Computed values

Formula	Symmetry	System	Functional	Remark	Result
ZrWC	#189	-	HSE12+SOC	-	computed band-gap energy 0.0 eV
CdSe	#160	uniaxially strained by -3% along [11̄00]	Stillinger-Weber (force field)	without LO-TO splitting	highest-frequency Γ mode without LO–TO splitting 264 cm⁻¹
ordered Hf₀.₅Zr₀.₅GeO₄	#119	(100) biaxial strain, ε = +3%	PBEsol	-	static k value 18
RuCd₂	#140	-	GAM	-	formation energy from the elements 0.4 eV atom⁻¹
Ti₂NP	#194	-	r²SCAN	-	formation energy from the elements -1.6 eV atom⁻¹
InScO₂	#166	-	PBEsol	-	softest optical mode frequency at q = 0 (negative if unstable) 97.14 cm⁻¹
TaMo₆	#166	(0001) biaxial strain, ε = +2%	EAM (force field)	-	softest optical mode frequency at q = 0 (negative if unstable) 131.2 cm⁻¹
BaIrAsO₆	#149	-	SOGGA	-	VRH shear modulus G 42.11 GPa; VRH-averaged elastic modulus E 111.7 GPa; second-order elastic constant C11 220.9 GPa; second-order elastic constant C12 118.4 GPa; second-order elastic constant C13 59.11 GPa; second-order elastic constant C33 123.3 GPa
In₃BP₃Sb	#38	-	PBEsol	-	cell volume per atom 23 Å³ per atom
Mo3C	Immm	-	SevenNet-0 (machine-learned potential)	-	formation energy from the elements -0.2 eV atom⁻¹
SrAl₄S₇	#15	-	r²SCAN	-	highest Gamma-point phonon wavenumber of the calculated cell 526.9 cm⁻¹
Al₃P₂As	#156	-	GFN1-xTB (tight binding)	-	VRH shear modulus G 34.44 GPa; VRH-averaged elastic modulus E 88.65 GPa; second-order elastic constant C11 123.4 GPa; second-order elastic constant C12 46.51 GPa; second-order elastic constant C13 38.40 GPa; second-order elastic constant C33 131.3 GPa